Relaxed structures from a DFT study of an O vacancy holding one H in amorphous In-La oxide (In:La = 5:1)

They can include metastable forms and reference structures, such as a clean host or a free molecule. Learned potentials proposed many of the starting structures, and made any amorphous part.

A periodic cell (HIn50La10O89, charge -1), relaxed in r2SCAN:
150
Lattice="12.7858 0 0 0 12.7858 0 0 0 12.7858" pbc="T T T"
O 8.855 2.186 0.012
In 0.488 5.746 0.108
In 3.575 3.726 0.202
La 8.249 7.432 0.289
O 1.888 0.729 0.423
O 9.302 11.904 0.407
O 12.011 4.195 0.598
O 12.239 7.547 0.849
In 1.244 8.705 0.83
In 7.001 10.996 0.822
In 0.525 11.975 0.787
O 6.408 0.186 0.938
O 5.033 10.297 1.153
La 4.306 7.608 1.449
O 11.407 1.475 1.489
O 4.397 5.124 1.462
O 1.87 6.522 1.468
O 6.593 2.76 1.579
O 2.081 3.131 1.576
O 12.419 10.241 1.603
In 6.441 4.832 1.678
O 8.159 9.55 1.677
In 10.226 10.433 1.668
O 9.594 3.851 2.027
O 9.56 6.771 2.248
O 6.553 6.958 2.208
O 3.755 12.735 2.262
La 8.826 1.43 2.35
O 2.455 9.28 2.428
In 5.402 1.298 2.608
In 11.629 3.394 2.552
In 2.159 1.334 2.763
In 11.515 7.301 2.949
O 0.742 12.435 2.876
In 4.062 10.736 2.958
H 4.165 2.523 3.061
La 2.002 4.908 3.155
O 10.116 12.051 3.21
O 12.259 5.266 3.408
In 8.362 8.433 3.396
O 10.39 9.157 3.384
In 9.035 5.196 3.534
In 0.615 10.37 3.521
In 11.773 0.583 3.617
O 0.432 2.447 3.66
O 7.015 4.538 3.686
O 7.021 1.372 3.925
O 3.43 6.519 3.911
O 10.326 2.109 4.048
O 4.787 8.881 3.958
O 0.43 8.257 4.123
In 2.672 8.388 4.477
O 7.84 10.144 4.527
O 5.148 11.713 4.548
O 8.057 6.875 4.637
O 2.426 10.607 4.63
La 5.674 6.498 4.775
O 2.673 1.249 4.905
O 11.99 10.668 5.029
In 9.814 10.784 4.991
O 10.802 6.871 5.1
In 6.552 3.258 5.253
O 9.841 4.447 5.409
In 5.897 9.926 5.442
O 1.384 4.542 5.525
In 11.975 5.088 5.623
O 12.234 0.804 5.701
In 0.955 2.353 5.843
In 3.387 12.143 5.753
La 7.109 0.08 5.92
In 11.954 8.425 5.899
In 10.14 2.18 6.15
O 9.493 12.545 6.23
In 8.963 6.135 6.332
O 7.016 5.092 6.376
O 7.967 2.344 6.494
In 4.197 2.362 6.507
O 2.586 8.089 6.545
O 6.195 8.115 6.486
In 12.532 11.796 6.647
O 10.057 9.34 6.66
O 11.96 3.242 6.849
In 2.152 5.989 6.861
O 4.272 5.976 6.851
O 12.758 6.611 6.945
O 4.773 0.374 7.006
O 6.954 10.83 7.039
O 1.753 12.045 7.147
O 4.077 10.367 7.2
O 2.342 2.273 7.489
O 0.042 9.584 7.46
In 7.847 9.06 7.805
In 2.074 9.89 7.789
In 4.55 8.102 7.865
O 8.596 7.121 8.019
In 5.853 5.148 8.054
O 9.81 1.879 8.333
O 5.371 3.106 8.307
O 11.403 11.767 8.336
O 7.381 0.332 8.396
In 9.37 12.454 8.434
In 10.975 9.555 8.619
In 7.663 2.469 8.675
In 2.057 0.622 8.783
O 1.698 5.536 8.833
La 5.476 11.684 8.845
In 12.506 6.205 9.04
O 6.03 9.256 8.97
In 11.487 2.815 9.123
O 10.926 4.842 9.058
O 9.014 10.296 9.134
O 2.876 8.526 9.248
O 7.606 4.61 9.418
O 5.117 6.55 9.415
O 10.954 7.614 9.486
O 0.257 1.34 9.655
O 1.574 11.267 9.687
In 9.283 6.124 9.751
O 3.742 0.651 9.986
In 4.71 2.484 10.213
In 12.363 11.97 10.191
O 6.706 1.905 10.498
O 9.968 12.521 10.487
La 2.941 6.284 10.592
O 11.587 10.023 10.648
O 7.758 7.313 10.744
In 2.623 9.819 10.91
In 6.39 5.652 11.028
In 6.004 8.889 10.952
O 4.551 10.634 10.96
O 4.624 4.417 11.136
O 0.321 6.792 11.056
O 11.052 2.735 11.256
In 9.387 10.635 11.263
In 11.404 7.971 11.589
O 7.349 10.284 11.694
O 10.072 6.068 11.798
O 1.862 4.384 11.858
O 12.232 0.019 12.062
In 10.307 0.847 12.212
O 5.532 7.333 12.231
O 2.698 8.11 12.178
La 0.485 2.379 12.29
O 4.539 1.954 12.387
In 6.787 1.968 12.499
In 9.875 4.134 12.635
O 9.982 9.09 12.614
La 3.887 12.385 12.595
O 7.584 4.957 12.68
O 1.881 10.652 12.696

A periodic cell (HIn50La10O89, charge -1), relaxed in HSE06:
150
Lattice="12.7858 0 0 0 12.7858 0 0 0 12.7858" pbc="T T T"
O 8.87 2.17 0.029
In 0.494 5.745 0.108
In 3.565 3.702 0.189
La 8.237 7.409 0.293
O 1.899 0.722 0.393
O 9.337 11.877 0.398
O 12.024 4.197 0.611
In 1.257 8.703 0.841
In 7.008 10.978 0.83
In 0.552 11.972 0.775
O 6.429 0.169 0.935
O 12.257 7.552 0.855
O 5.044 10.314 1.166
O 4.384 5.101 1.434
La 4.301 7.573 1.442
O 11.407 1.493 1.504
O 1.87 6.499 1.466
O 6.611 2.745 1.579
O 2.115 3.105 1.604
O 12.442 10.254 1.603
In 6.416 4.812 1.672
O 8.171 9.538 1.683
In 10.245 10.432 1.662
O 9.606 3.862 2.034
O 6.521 6.923 2.176
O 9.562 6.782 2.262
O 3.771 12.734 2.263
La 8.846 1.451 2.37
O 2.48 9.253 2.424
In 5.427 1.289 2.611
In 11.634 3.403 2.563
In 2.177 1.322 2.785
O 0.744 12.447 2.858
In 11.528 7.301 2.951
In 4.068 10.727 2.961
H 4.204 2.509 3.091
La 2.006 4.907 3.151
O 10.138 12.06 3.212
O 12.269 5.27 3.408
In 8.431 8.448 3.403
O 10.431 9.171 3.363
In 9.009 5.207 3.52
In 0.615 10.384 3.523
In 11.785 0.594 3.618
O 0.437 2.451 3.661
O 7.002 4.537 3.683
O 7.036 1.351 3.931
O 3.434 6.524 3.889
O 4.797 8.876 3.969
O 10.334 2.117 4.062
O 0.436 8.283 4.129
In 2.679 8.39 4.473
O 7.887 10.141 4.531
O 8.036 6.898 4.617
O 2.438 10.614 4.599
O 5.149 11.685 4.563
La 5.664 6.513 4.771
O 2.678 1.236 4.909
O 12.01 10.702 5.032
In 9.841 10.814 5.001
O 10.811 6.894 5.082
In 6.548 3.268 5.257
O 9.817 4.492 5.392
In 5.952 9.917 5.405
O 1.379 4.563 5.517
In 11.963 5.107 5.611
O 12.251 0.803 5.695
In 0.943 2.366 5.831
In 3.383 12.12 5.763
La 7.104 0.091 5.94
In 11.964 8.433 5.899
In 10.129 2.211 6.152
O 9.474 12.547 6.246
In 8.929 6.16 6.309
O 6.991 5.113 6.368
In 4.191 2.34 6.494
O 7.967 2.36 6.494
O 2.58 8.094 6.539
O 6.173 8.129 6.493
O 10.104 9.361 6.645
In 12.532 11.81 6.662
O 11.937 3.26 6.811
O 4.257 5.979 6.831
In 2.14 6 6.858
O 12.738 6.609 6.947
O 4.774 0.366 6.987
O 6.934 10.822 7.035
O 4.032 10.383 7.247
O 1.745 12.055 7.163
O 2.333 2.273 7.46
O 0.042 9.585 7.466
In 7.811 9.064 7.837
In 2.054 9.892 7.826
In 4.53 8.109 7.862
In 5.818 5.137 8.039
O 8.631 7.151 8
O 9.803 1.888 8.334
O 5.366 3.101 8.303
O 11.399 11.771 8.343
O 7.373 0.335 8.402
In 9.363 12.458 8.443
In 10.967 9.548 8.612
In 7.653 2.474 8.67
In 2.043 0.647 8.776
O 1.688 5.567 8.827
La 5.44 11.675 8.821
In 12.492 6.198 9.039
O 6.011 9.252 8.984
O 10.933 4.827 9.092
O 9.012 10.288 9.126
In 11.465 2.804 9.152
O 2.877 8.525 9.261
O 7.591 4.627 9.393
O 5.091 6.533 9.396
O 10.95 7.606 9.493
O 0.246 1.344 9.645
In 9.268 6.124 9.746
O 1.562 11.251 9.704
O 3.74 0.674 9.947
In 4.73 2.484 10.216
In 12.361 11.954 10.194
O 6.727 1.956 10.512
O 9.952 12.51 10.494
La 2.932 6.277 10.585
O 11.564 10.018 10.637
O 7.749 7.298 10.746
In 2.637 9.819 10.922
In 6.372 5.657 11.017
In 6.003 8.907 10.964
O 4.551 10.651 10.962
O 4.605 4.415 11.12
O 0.292 6.765 11.062
O 11.056 2.715 11.279
In 9.394 10.617 11.261
In 11.392 7.95 11.59
O 7.363 10.269 11.711
O 10.044 6.04 11.801
O 1.852 4.362 11.869
O 12.234 0.009 12.063
In 10.308 0.826 12.217
O 5.512 7.351 12.209
O 2.669 8.098 12.167
La 0.473 2.371 12.323
O 4.559 1.949 12.378
In 6.805 1.947 12.508
In 9.892 4.116 12.644
O 9.977 9.063 12.605
La 3.898 12.388 12.613
O 7.546 4.965 12.679
O 1.904 10.646 12.706

A periodic cell (In50La10O90), relaxed in r2SCAN:
150
Lattice="12.7858 0 0 0 12.7858 0 0 0 12.7858" pbc="T T T"
O 1.895 10.888 0.006
La 3.914 12.473 0.018
La 8.264 7.525 0.121
In 0.491 5.757 0.221
In 3.849 3.654 0.324
O 9.341 11.897 0.323
O 12.091 4.096 0.544
O 1.787 1.019 0.623
O 6.444 0.217 0.834
O 12.233 7.588 0.834
In 7.036 11.06 0.796
In 0.423 12.161 0.821
In 1.2 8.813 0.883
O 5.048 10.363 1.188
O 5.998 2.972 1.339
O 4.411 5.377 1.342
O 11.369 1.286 1.465
In 6.465 5.021 1.528
La 4.268 7.709 1.454
O 1.834 6.615 1.555
O 8.198 9.601 1.605
O 12.423 10.312 1.587
In 10.237 10.396 1.622
O 9.623 3.795 1.928
O 9.563 6.816 2.118
O 6.604 7.131 2.056
La 8.835 1.227 2.242
O 3.307 2.94 2.3
O 3.907 0.106 2.45
In 11.608 3.258 2.482
O 2.45 9.369 2.476
In 2.101 1.28 2.832
In 5.15 1.837 2.936
In 11.511 7.313 2.913
O 0.731 12.437 2.913
In 4.126 10.779 3.029
La 2.068 4.881 3.137
O 9.924 11.982 3.133
O 12.165 5.238 3.313
In 8.269 8.392 3.256
O 7.143 4.618 3.447
In 9.158 5.24 3.381
O 10.372 9.117 3.356
O 0.523 2.563 3.519
In 0.68 10.376 3.526
In 11.661 0.35 3.667
O 7.087 1.409 3.776
O 10.337 2.003 3.985
O 3.369 6.514 3.966
O 4.784 8.828 3.953
O 0.437 8.304 4.18
O 7.819 10.072 4.483
O 7.965 6.901 4.571
In 2.701 8.396 4.584
O 5.071 3.009 4.73
La 5.601 6.313 4.75
O 2.437 10.59 4.736
O 5.165 11.591 4.672
O 11.938 11.053 4.77
O 2.64 1.265 4.945
In 9.798 10.664 4.939
In 7.133 3.304 5.021
O 10.781 6.802 5.061
O 9.696 4.406 5.277
O 1.302 4.523 5.431
In 5.966 9.761 5.443
In 11.926 5.032 5.534
O 12.194 0.87 5.702
La 7.072 0.001 5.82
In 0.916 2.382 5.768
In 3.398 12.187 5.794
In 12.02 8.261 5.937
In 10.197 2.021 6.105
In 8.934 6.174 6.218
O 9.484 12.466 6.169
O 7.038 5.048 6.291
O 8.025 2.207 6.457
In 4.091 2.57 6.506
O 4.143 4.986 6.565
O 2.781 7.848 6.632
O 6.015 7.949 6.579
O 10.279 9.323 6.559
In 12.514 11.795 6.577
O 11.883 3.265 6.787
O 4.812 0.524 6.889
In 2.212 5.775 6.878
O 0.01 6.512 6.928
O 6.928 10.724 7.046
O 1.703 12.145 7.138
O 0.109 9.635 7.315
O 3.979 10.445 7.321
O 2.235 2.43 7.465
In 5.802 5.086 7.93
O 8.694 7.176 7.93
In 2.022 10.029 7.927
In 4.448 8.266 7.983
In 7.687 8.98 8.014
O 5.458 3.016 8.177
O 7.37 0.281 8.327
O 9.797 1.812 8.299
O 11.396 11.743 8.272
In 9.346 12.392 8.366
In 7.653 2.428 8.619
In 10.999 9.526 8.553
In 1.977 0.753 8.706
La 5.406 11.834 8.823
O 1.763 5.525 8.9
In 11.414 2.838 9.049
O 10.929 4.854 9.022
In 12.56 6.159 9.033
O 5.92 9.344 9.089
O 9.033 10.237 9.099
O 4.935 6.497 9.178
O 7.579 4.628 9.298
O 11.038 7.594 9.436
O 2.801 8.64 9.382
O 0.205 1.449 9.618
In 9.294 6.12 9.673
O 1.522 11.346 9.689
O 3.719 0.712 9.767
In 4.711 2.513 10.11
In 12.302 11.976 10.137
O 6.699 1.908 10.441
O 9.982 12.494 10.424
O 7.732 7.311 10.584
O 11.627 9.997 10.577
La 2.959 6.325 10.712
In 6.374 5.699 10.882
In 2.551 9.995 11.004
O 4.501 10.814 11.048
O 4.669 4.428 11.082
O 0.359 6.671 11.096
In 5.782 9.075 11.083
O 10.969 2.757 11.209
In 9.407 10.616 11.221
In 11.459 7.934 11.541
O 10.089 6.084 11.732
O 7.396 10.151 11.742
O 12.263 0.099 11.96
La 0.491 2.421 12.033
In 10.28 0.867 12.141
O 5.352 7.327 12.054
O 4.439 1.885 12.163
O 1.999 4.316 12.229
O 2.631 8.265 12.234
In 6.718 1.948 12.464
In 9.84 4.147 12.583
O 7.61 5.029 12.565
O 10.046 9.089 12.551
O 8.777 2.178 12.77

A periodic cell (HIn50La10O89, charge +1), relaxed in r2SCAN:
150
Lattice="12.7858 0 0 0 12.7858 0 0 0 12.7858" pbc="T T T"
O 8.798 2.191 0.02
In 0.468 5.772 0.25
La 8.296 7.471 0.21
In 3.866 3.624 0.341
O 9.308 11.922 0.345
O 1.755 1.056 0.625
O 12.061 4.104 0.562
In 7.005 11.083 0.817
O 12.195 7.599 0.854
In 1.135 8.855 0.872
In 0.39 12.203 0.858
O 6.502 0.301 1.004
O 5.034 10.357 1.125
O 6.061 2.993 1.248
O 4.375 5.353 1.383
La 4.202 7.695 1.419
O 11.351 1.284 1.526
In 6.431 5.01 1.608
O 1.813 6.612 1.587
O 8.156 9.59 1.605
In 10.195 10.426 1.634
O 12.382 10.351 1.602
O 9.618 3.782 1.988
O 9.541 6.74 2.183
O 6.562 7.107 2.175
La 8.822 1.316 2.304
O 3.791 12.751 2.287
O 3.503 2.832 2.378
O 2.416 9.363 2.449
In 5.257 1.48 2.495
In 11.646 3.266 2.517
In 2.132 1.272 2.845
In 11.487 7.279 2.942
In 4.092 10.741 2.97
O 0.709 12.461 2.951
La 2.117 4.869 3.118
O 9.861 12.011 3.169
O 12.224 5.237 3.334
In 8.305 8.393 3.284
O 10.362 9.127 3.354
O 0.634 2.647 3.524
In 9.06 5.152 3.47
In 0.635 10.388 3.539
O 7.016 4.54 3.562
In 11.62 0.338 3.719
O 6.862 1.476 3.803
O 4.755 8.86 3.946
O 10.359 2.042 4.011
O 3.392 6.508 3.981
O 0.406 8.314 4.186
In 2.656 8.38 4.547
O 7.79 10.033 4.511
O 8.063 6.857 4.583
O 5.139 11.636 4.592
La 5.703 6.548 4.671
O 2.4 10.553 4.725
O 11.896 11.037 4.814
O 2.729 1.216 4.943
In 9.756 10.675 4.97
O 10.795 6.816 5.072
In 6.539 3.267 5.154
O 9.806 4.418 5.362
O 1.387 4.577 5.477
In 11.976 5.062 5.539
In 5.898 9.852 5.454
O 12.257 0.904 5.684
La 7.113 0.031 5.825
In 0.978 2.404 5.793
In 3.391 12.093 5.792
In 11.955 8.317 5.932
In 10.122 2.251 6.093
H 4.101 4.643 6.072
O 9.472 12.47 6.169
O 6.985 5.105 6.286
In 8.957 6.136 6.28
In 4.198 2.29 6.45
O 7.93 2.315 6.389
O 4.153 5.446 6.619
O 2.706 7.971 6.639
O 6.035 8.031 6.551
O 10.163 9.303 6.607
In 12.507 11.846 6.592
O 11.953 3.295 6.812
In 2.061 5.957 6.922
O 4.835 0.356 6.955
O 12.733 6.567 6.973
O 6.93 10.776 7.035
O 1.716 12.093 7.133
O 0.05 9.647 7.321
O 4.007 10.402 7.304
O 2.348 2.345 7.448
In 7.755 9.031 7.915
In 2.012 9.957 7.859
In 5.909 5.146 8.009
O 8.577 7.126 7.976
In 4.481 8.278 7.991
O 9.773 1.882 8.244
O 5.415 3.092 8.226
O 7.39 0.312 8.297
O 11.4 11.769 8.291
In 9.37 12.442 8.361
In 7.624 2.441 8.587
In 10.992 9.554 8.58
In 1.998 0.691 8.717
O 1.703 5.521 8.915
La 5.477 11.779 8.867
In 11.417 2.841 9.046
O 10.866 4.853 9.024
In 12.488 6.153 9.079
O 5.992 9.321 9.068
O 9.029 10.274 9.101
O 4.931 6.509 9.204
O 2.774 8.579 9.343
O 7.575 4.638 9.386
O 10.975 7.609 9.463
O 0.224 1.447 9.606
In 9.253 6.141 9.728
O 1.513 11.315 9.667
O 3.709 0.671 9.846
In 4.691 2.496 10.128
In 12.313 11.977 10.16
O 6.685 1.85 10.409
O 9.98 12.526 10.432
O 11.624 10.006 10.601
La 2.932 6.31 10.709
O 7.688 7.341 10.695
In 6.346 5.697 10.977
In 2.503 9.919 10.958
O 4.454 10.712 11
O 4.654 4.406 11.124
O 0.312 6.66 11.116
In 5.877 9.03 11.066
O 10.97 2.763 11.209
In 9.364 10.654 11.222
In 11.43 7.962 11.559
O 7.305 10.391 11.666
O 10.073 6.085 11.765
O 12.257 0.124 11.974
La 0.487 2.444 12.009
O 5.293 7.331 12.072
In 10.281 0.872 12.165
O 4.461 1.832 12.204
O 2.545 8.231 12.232
O 1.997 4.314 12.295
In 6.765 1.94 12.411
O 9.99 9.11 12.545
In 9.862 4.151 12.624
O 7.598 5.056 12.645
La 3.783 12.399 12.63
O 1.812 10.887 12.734

A periodic cell (HIn50La10O89, charge +1), relaxed in HSE06:
150
Lattice="12.7858 0 0 0 12.7858 0 0 0 12.7858" pbc="T T T"
O 8.804 2.173 0.043
In 0.478 5.755 0.236
La 8.292 7.453 0.208
In 3.848 3.605 0.321
O 9.338 11.89 0.335
O 1.76 1.036 0.621
O 12.066 4.102 0.568
In 7.015 11.07 0.821
In 0.418 12.177 0.845
O 12.208 7.583 0.863
In 1.144 8.826 0.894
O 6.53 0.288 1.007
O 5.043 10.384 1.143
O 6.058 2.982 1.246
O 4.361 5.334 1.341
La 4.196 7.664 1.419
O 11.329 1.312 1.544
In 6.402 5.002 1.603
O 1.815 6.571 1.575
O 8.168 9.584 1.606
O 12.405 10.34 1.6
In 10.211 10.419 1.63
O 9.624 3.79 1.998
O 9.534 6.743 2.195
O 6.542 7.091 2.156
La 8.85 1.319 2.324
O 3.813 12.756 2.298
O 3.498 2.826 2.365
O 2.436 9.334 2.447
In 5.271 1.484 2.499
In 11.649 3.274 2.523
In 2.14 1.265 2.846
In 11.484 7.271 2.944
O 0.703 12.463 2.929
In 4.101 10.737 2.983
La 2.128 4.867 3.12
O 9.893 12.012 3.167
O 12.223 5.238 3.34
In 8.339 8.398 3.276
O 10.384 9.129 3.334
O 0.648 2.654 3.508
In 9.029 5.157 3.459
In 0.641 10.395 3.54
O 6.993 4.546 3.56
In 11.633 0.347 3.725
O 6.864 1.479 3.812
O 3.417 6.524 3.929
O 10.365 2.045 4.034
O 4.77 8.862 3.955
O 0.426 8.334 4.195
In 2.673 8.382 4.543
O 7.832 10.021 4.511
O 8.05 6.873 4.566
O 5.145 11.618 4.61
La 5.701 6.564 4.676
O 2.426 10.568 4.684
O 11.92 11.05 4.822
O 2.732 1.2 4.937
In 9.783 10.679 4.972
O 10.812 6.837 5.071
In 6.534 3.28 5.161
O 9.777 4.463 5.35
In 5.947 9.847 5.425
O 1.386 4.595 5.464
In 11.974 5.083 5.528
O 12.294 0.896 5.671
La 7.111 0.038 5.843
In 0.97 2.417 5.764
In 3.384 12.079 5.801
In 11.994 8.319 5.938
In 10.097 2.33 6.093
H 4.092 4.631 6.052
O 9.438 12.431 6.186
O 6.969 5.129 6.285
In 8.941 6.179 6.261
In 4.194 2.272 6.433
O 7.925 2.329 6.392
O 4.144 5.433 6.589
O 2.719 7.95 6.621
O 6.022 8.052 6.556
O 10.229 9.314 6.588
In 12.507 11.855 6.603
O 11.931 3.313 6.767
O 4.832 0.35 6.939
In 2.059 5.956 6.919
O 12.733 6.563 6.975
O 6.901 10.77 7.04
O 1.708 12.116 7.162
O 0.064 9.652 7.343
O 3.956 10.419 7.347
O 2.338 2.361 7.406
In 1.989 9.998 7.934
In 5.887 5.135 8.001
O 8.612 7.163 7.963
In 4.455 8.291 7.978
In 7.71 9.032 7.953
O 9.766 1.895 8.236
O 5.418 3.088 8.225
O 7.381 0.313 8.309
O 11.402 11.781 8.298
In 9.363 12.44 8.364
In 7.611 2.439 8.586
In 10.98 9.543 8.571
In 1.98 0.75 8.706
La 5.438 11.778 8.841
O 1.701 5.551 8.908
In 11.393 2.832 9.077
O 10.883 4.842 9.058
In 12.487 6.151 9.079
O 5.958 9.323 9.082
O 9.024 10.263 9.092
O 4.909 6.508 9.173
O 7.563 4.657 9.367
O 2.777 8.592 9.361
O 10.98 7.599 9.47
O 0.227 1.488 9.621
In 9.247 6.139 9.72
O 1.497 11.303 9.709
O 3.706 0.706 9.792
In 4.71 2.499 10.132
In 12.301 11.951 10.172
O 6.706 1.903 10.429
O 9.965 12.511 10.436
O 11.589 9.997 10.588
La 2.937 6.316 10.691
O 7.69 7.319 10.695
In 6.34 5.698 10.975
In 2.521 9.919 10.987
O 4.456 10.735 11.014
O 4.645 4.412 11.104
O 0.298 6.648 11.121
In 5.859 9.05 11.077
O 10.959 2.739 11.231
In 9.37 10.629 11.218
In 11.419 7.935 11.562
O 7.321 10.352 11.689
O 10.051 6.055 11.768
O 12.249 0.102 11.983
La 0.466 2.426 12.036
O 5.275 7.348 12.049
In 10.273 0.849 12.17
O 4.471 1.823 12.195
O 2.529 8.221 12.236
O 1.984 4.278 12.273
In 6.776 1.927 12.427
O 9.99 9.08 12.538
In 9.874 4.131 12.636
O 7.567 5.069 12.653
La 3.794 12.398 12.667
O 1.847 10.882 12.752

A periodic cell (HIn50La10O89, charge +1), relaxed in r2SCAN:
150
Lattice="12.7858 0 0 0 12.7858 0 0 0 12.7858" pbc="T T T"
O 8.838 2.207 0.021
In 0.474 5.771 0.244
La 8.324 7.478 0.192
O 9.348 11.925 0.33
In 3.901 3.646 0.374
O 1.759 1.018 0.526
O 12.064 4.107 0.547
O 12.198 7.591 0.84
In 7.036 11.092 0.816
In 0.374 12.148 0.793
In 1.176 8.804 0.892
O 6.568 0.317 1.023
O 5.062 10.383 1.15
O 6.077 3.023 1.258
O 4.386 5.367 1.439
O 11.371 1.298 1.51
La 4.267 7.724 1.46
In 6.455 5.044 1.613
O 1.816 6.64 1.578
O 8.177 9.589 1.591
O 12.401 10.315 1.586
In 10.215 10.411 1.622
O 9.626 3.792 1.995
O 9.547 6.738 2.186
O 6.597 7.129 2.155
La 8.867 1.298 2.298
O 3.811 12.768 2.269
O 3.518 2.816 2.41
In 5.302 1.473 2.472
In 11.651 3.285 2.51
O 2.443 9.383 2.46
In 2.076 1.281 2.641
In 11.491 7.288 2.939
O 0.72 12.452 2.874
In 4.102 10.769 2.996
La 2.13 4.901 3.113
O 9.895 12.006 3.147
O 12.244 5.255 3.323
In 8.288 8.374 3.271
O 10.365 9.12 3.342
O 0.659 2.646 3.474
In 9.052 5.161 3.475
In 0.677 10.397 3.521
O 7.008 4.551 3.571
In 11.654 0.338 3.693
O 6.904 1.463 3.791
O 10.398 2.041 4.011
O 3.379 6.534 3.997
O 4.778 8.863 3.959
O 0.44 8.334 4.183
O 7.83 10.039 4.49
O 8.027 6.858 4.591
In 2.681 8.408 4.584
O 5.174 11.639 4.62
H 3.453 1.681 4.691
O 2.442 10.594 4.735
O 2.678 1.101 4.783
La 5.637 6.443 4.796
O 11.934 11.065 4.777
In 9.794 10.674 4.951
In 6.581 3.244 5.136
O 10.815 6.835 5.083
O 9.83 4.434 5.348
O 1.378 4.56 5.441
In 5.969 9.818 5.428
In 12.002 5.096 5.542
O 12.341 0.896 5.64
La 7.11 0.048 5.84
In 0.94 2.458 5.761
In 12.022 8.304 5.942
In 3.486 12.063 5.888
In 10.111 2.285 6.08
O 9.483 12.474 6.151
O 7.059 5.075 6.322
In 8.973 6.162 6.271
O 7.955 2.311 6.401
O 4.229 5.153 6.623
O 2.795 7.923 6.65
O 6.06 8.021 6.587
O 10.24 9.323 6.581
In 12.55 11.844 6.566
In 4.312 2.657 6.661
O 11.947 3.299 6.795
In 2.256 5.836 6.901
O 0.065 6.562 6.94
O 4.818 0.479 6.987
O 6.926 10.779 7.034
O 1.748 12.138 7.128
O 2.361 2.365 7.344
O 0.097 9.672 7.308
O 4.009 10.432 7.36
In 7.747 9.035 7.949
In 2.028 9.981 7.908
In 5.899 5.199 7.995
O 8.643 7.168 7.97
In 4.491 8.283 8.013
O 9.794 1.898 8.243
O 7.413 0.33 8.305
O 11.429 11.788 8.259
In 9.395 12.455 8.337
O 5.489 3.129 8.358
In 7.665 2.467 8.619
In 11.013 9.563 8.56
In 2.04 0.749 8.679
O 1.77 5.495 8.913
La 5.5 11.822 8.881
In 11.44 2.866 9.025
O 10.929 4.884 8.999
In 12.57 6.175 9.035
O 5.991 9.35 9.083
O 9.052 10.285 9.083
O 4.979 6.543 9.271
O 7.615 4.661 9.387
O 11.044 7.619 9.438
O 2.78 8.573 9.359
O 0.264 1.483 9.571
In 9.305 6.152 9.709
O 1.546 11.322 9.671
O 3.705 0.718 9.871
In 12.342 11.99 10.123
In 4.729 2.502 10.219
O 6.721 1.826 10.441
O 9.998 12.536 10.405
O 11.648 10.025 10.579
La 2.956 6.308 10.726
O 7.736 7.366 10.674
In 6.391 5.718 10.969
In 2.523 9.909 10.97
O 4.471 10.721 11.001
O 0.357 6.666 11.107
In 5.901 9.045 11.079
O 10.985 2.775 11.183
O 4.693 4.42 11.179
In 9.387 10.666 11.206
In 11.465 7.971 11.537
O 7.321 10.431 11.65
O 10.106 6.094 11.749
O 12.271 0.14 11.933
La 0.491 2.462 11.966
In 10.296 0.882 12.135
O 5.385 7.352 12.123
O 2.608 8.228 12.246
O 4.491 1.829 12.265
O 2.019 4.306 12.332
In 6.809 1.964 12.438
O 10.015 9.117 12.518
In 9.875 4.168 12.624
O 7.628 5.059 12.645
La 3.803 12.384 12.618
O 1.837 10.866 12.734
